O vacancy with added NH near the interface of amorphous Al2O3 on bixbyite In2O3(001), located in bixbyite-type In$_{2}$O$_{3}$ at a distance of 0.0 Å from interface 1 by HSE (remark: one site in one model; the glass itself may hold the carrier; this method missed its lab check) → +2/0 ionization level above the VBM of bixbyite In$_{2}$O$_{3}$ 0.79 eV